Calculated properties

[DFT-r2SCAN] MgZn3Se4 in P-43m, Ir on Zn's site, an ordered alloy: Bader charge of the Ir atom (defect charge +2) = 0.32 e, Bader charge of the Ir atom (defect charge +1) = 0.30 e, Bader charge of the Ir atom (defect charge 0) = 0.26 e, Bader charge of the Ir atom (defect charge -1) = -0.01 e